First-principles data

With LC-ωPBE-D3(BJ)/SMD//B3LYP-D4, we obtain for HF2⁻-induced rupture of the Si–Si bond in the model silicon cluster SiH3-SiH3 in water (6 extra explicit H2O, [etchant] = 1 M, direct route, no adduct) (remark: this method missed its lab check) a Gibbs energy of activation at 25 °C taken as the largest increase from the reactants or any preceding minimum of 112.5 kJ mol⁻¹ and a log₁₀(k_TST/s⁻¹) per bond (25 °C, [etchant] = 1 M) of -6.9.
Calculations on the breaking of the Ge-O bond in a cluster model of SiGe oxide, Ge(OH)3-OSiH3, on reaction with H3PO4 in the aqueous phase (1 M etchant, 2 more waters treated explicitly, associative channel) with LC-ωPBE-D3(BJ)/SMD//B3LYP-D4 (remark: this method missed its lab check) yield a Gibbs energy of activation at 25 °C taken as the largest increase from the reactants or any preceding minimum of 42.9 kJ mol⁻¹ and a log₁₀(k_TST/s⁻¹) per bond (25 °C, [etchant] = 1 M) of 5.3.
Calculations on the reaction of the F⁻ anion with SiH2(GeH3)–OH (model compound for SiGe) that cleaves the Si–O linkage in water (1 M etchant, 3 more waters treated explicitly, associative channel) with ωB97M-V/C-PCM//B3LYP-D4 (remark: this method missed its lab check; rough, as its top isn't a saddle) yield a Gibbs energy of activation at 25 °C taken as the largest increase from the reactants or any preceding minimum of 90.3 kJ mol⁻¹ and a log₁₀(k_TST/s⁻¹) per bond (25 °C, [etchant] = 1 M) of -3.0.
Calculations on Y–O bond cleavage in YCl2(H2O)-OY(OH)2(H2O) (a cluster model of Y2O3) by HF together with H3O⁺ in aqueous solution (3 extra explicit H2O, [preassociated etchant] = 1 M, via initial coordination of the entering group to the metal) with ωB97M-V/C-PCM//B3LYP-D4 (remark: this method missed its lab check; the metal has fewer neighbors than in many solids, so may react far more easily than its film; the metal may hold too few waters; ωB97M-V's barriers on metals are below measured ones; forms with a further bridge, which can be much lower, were left out) yield a Gibbs energy of activation at 25 °C taken as the largest increase from the reactants or any preceding minimum of 22.1 kJ mol⁻¹ and a log10 of the per-bond transition state theory rate in s⁻¹ at 25 °C with 1 M preformed etchant complex of 8.9.
With DLPNO-CCSD(T)/CBS//B3LYP-D4 plus ωB97M-V/SMD solvation, we obtain for the aqueous cleavage of the Si-C bond of Si(OH)2-CH2 in the ring Si(OH)2CH2(SiH2CH2) (a cluster model of SiC or SiCO) by water (3 further explicit waters, in pure water, direct path with no adduct) (remark: this method missed its lab check) a Gibbs energy of activation at 25 °C taken as the largest increase from the reactants or any preceding minimum of 130.9 kJ mol⁻¹ and a log10 of the Eyring rate constant per bond (s⁻¹) in pure water at 25 °C of -10.1.
Calculations on the aqueous cleavage of the Si-O bond of SiH(SiH3)2-OH (a cluster model of silicon) by OH⁻ (3 further explicit waters, etchant at 1 mol/L, associative path) with ωB97M-V/C-PCM//B3LYP-D4 (remark: this method missed its lab check) yield a Gibbs energy of activation at 25 °C taken as the largest increase from the reactants or any preceding minimum of 50.2 kJ mol⁻¹ and a log₁₀(k_TST/s⁻¹) per bond (25 °C, [etchant] = 1 M) of 4.0.
With r2SCAN-D4/SMD//B3LYP-D4, we obtain for aq. H2O2 oxidation of Ge(SiH3)(OH)2-SiH3 (Ge-Si bond, SiGe cluster model) (1 further explicit water, etchant at 1 mol/L, multistep oxidation) (remark: this method missed its lab check; ωB97M-V's barriers for Ge and SiGe are far above those from measured etch rates) a Gibbs energy of activation at 25 °C taken as the largest increase from the reactants or any preceding minimum of 79.7 kJ mol⁻¹ and a log₁₀(k_TST/s⁻¹) per bond (25 °C, [etchant] = 1 M) of -1.2.
Calculations on the aqueous cleavage of the Si-Si bond of SiF-Si at a corner of a ten-atom cage cut from silicon and capped with H, as on a (111) face (a cluster model of silicon) by water (helped by NH3) (1 M etchant, 3 more waters treated explicitly, associative channel) with ωB97M-V/SMD//B3LYP-D4 (remark: this method missed its lab check) yield a Gibbs energy of activation at 25 °C taken as the largest increase from the reactants or any preceding minimum of 49.8 kJ mol⁻¹, a log₁₀(k_TST/s⁻¹) per bond (25 °C, [etchant] = 1 M) of 4.1 and a log10 of the bimolecular Eyring rate constant per bond (L mol⁻¹ s⁻¹, 25 °C, dilute limit) of 4.1.
Calculations on the attack of F⁻(aq) that cleaves the Ga–O linkage in Ga(OH)2(H2O)–OSi(OH)3 (a molecular model of gallium silicate) (3 additional explicit waters, etchant concentration 1 mol L⁻¹, via initial coordination of the entering ligand to the metal, not the lowest route located) with ωB97M-V/C-PCM//B3LYP-D4 (remark: this method missed its lab check; the metal has fewer neighbors than in many solids, so may react far more easily than its film; the metal may hold too few waters; ωB97M-V's barriers on metals are below measured ones; forms with a further bridge, which can be much lower, were left out) yield a Gibbs energy of activation at 25 °C taken as the largest increase from the reactants or any preceding minimum of 53.6 kJ mol⁻¹.
Calculations on the aqueous oxidation of the Ge-Ge bond of GeH(OH)2-GeH3 (a cluster model of germanium) by H2SO5 (3 further explicit waters, etchant at 1 mol/L, its parts already together, an alternative to the lowest path found, multistep oxidation) with LC-ωPBE-D3(BJ)/SMD//B3LYP-D4 (remark: this method missed its lab check; ωB97M-V's barriers for Ge and SiGe are far above those from measured etch rates) yield a Gibbs energy of activation at 25 °C taken as the largest increase from the reactants or any preceding minimum of 123.3 kJ mol⁻¹.
With ωB97M-V/C-PCM//B3LYP-D4, we obtain for HF attack on a Ti(OH)F2-OTi(OH)3 cluster representing TiO2 with Ti–O bond rupture in aqueous medium (extra explicit waters: 3, etchant: 1 M, path: new group binds to the metal first) (remark: this method missed its lab check; rough, as its top isn't a saddle; the metal has fewer neighbors than in many solids, so may react far more easily than its film; the metal may hold too few waters; ωB97M-V's barriers on metals are below measured ones; forms with a further bridge, which can be much lower, were left out) a Gibbs energy of activation at 25 °C taken as the largest increase from the reactants or any preceding minimum of 82.0 kJ mol⁻¹ and a log₁₀(k_TST/s⁻¹) per bond (25 °C, [etchant] = 1 M) of -1.6.
With LC-ωPBE-D3(BJ)/SMD//B3LYP-D4, we obtain for Si–Si oxidation by HO2⁻(aq) in silicon modeled as the SiH(SiH3)2-SiH3 cluster (non-concerted oxidation, 1 mol dm⁻³ etchant, no further explicit water molecules) (remark: this method missed its lab check; with so few waters the barrier may be far off) a Gibbs energy of activation at 25 °C taken as the largest increase from the reactants or any preceding minimum of 42.5 kJ mol⁻¹ and a log₁₀(k_TST/s⁻¹) per bond (25 °C, [etchant] = 1 M) of 5.4.
Calculations on the splitting of the B–O bond of B(OH)2-OSi(OH)3 (a molecular model of borosilicate glass) on reaction with HF in water (2 added explicit waters, c(etchant) = 1 mol/L, associative path instead of the lowest path located) with LC-ωPBE-D3(BJ)/SMD//B3LYP-D4 (remark: this method missed its lab check) yield a Gibbs energy of activation at 25 °C taken as the largest increase from the reactants or any preceding minimum of 61.6 kJ mol⁻¹.
Calculations on the Si etch reaction in which OH⁻(aq) accompanied by N(CH3)4⁺(aq) cleaves the Si-Si bond of the model cluster SiHF2-SiH3 (reactants plus 3 explicit H2O, preformed etchant complex conc. 1 M, associative mechanism) with r2SCAN-D4/SMD//B3LYP-D4 (remark: this method missed its lab check) yield a Gibbs energy of activation at 25 °C taken as the largest increase from the reactants or any preceding minimum of 54.2 kJ mol⁻¹ and a log10 of the per-bond transition state theory rate in s⁻¹ at 25 °C with 1 M preformed etchant complex of 3.3.
With PBE0-D3(BJ)/SMD//B3LYP-D4, we obtain for the aqueous cleavage of the Si-Ge bond of SiH2-Ge on an edge of a ten-atom cage cut from silicon and capped with H, as on a (100) face, with Si elsewhere (a cluster model of SiGe) by HF2⁻ (1 M etchant, 3 more waters treated explicitly, associative channel) (remark: this method missed its lab check; rough, as its top isn't a saddle; ωB97M-V's barriers for Ge and SiGe are far above those from measured etch rates) a Gibbs energy of activation at 25 °C taken as the largest increase from the reactants or any preceding minimum of 82.3 kJ mol⁻¹ and a log₁₀(k_TST/s⁻¹) per bond (25 °C, [etchant] = 1 M) of -1.6.
With ωB97M-V/SMD//B3LYP-D4, we obtain for NH4⁺-assisted Mo–O cleavage by aqueous HF2⁻ in the MoO2(OH)-OMoO2OH model of MoO3 (3 extra explicit H2O, [preassociated etchant] = 1 M, via initial coordination of the entering group to the metal) (remark: this method missed its lab check; a lower path may exist; the metal has fewer neighbors than in many solids, so may react far more easily than its film; the metal may hold too few waters; ωB97M-V's barriers on metals are below measured ones; forms with a further bridge, which can be much lower, were left out) a Gibbs energy of activation at 25 °C taken as the largest increase from the reactants or any preceding minimum of 42.2 kJ mol⁻¹ and a log10 of the per-bond transition state theory rate in s⁻¹ at 25 °C with 1 M preformed etchant complex of 5.4.